HSE12s+SOC predicts that RhNb(101) surface (P4/mmm, tetragonal) (11.4 Å film) has a calculated energy band gap of 0.00 eV. When bulk RhNb (L1_0, P4/mmm) is measured, the band gap is 0 eV (a metal, no gap).

HSE06 gives Ag2ZnSiS4 (C2) a calculated energy band gap of 2.78 eV. As measured, Ag2ZnSiS4 (monoclinic, Pc) has a band gap of 3.28 eV (direct).

TPSSh gives elpasolite AlLiK2H6 a calculated energy band gap of 3.67 eV.

BEEF-vdW gives Al2IrCr (Fm-3m, cubic) a calculated energy band gap of 0.00 eV.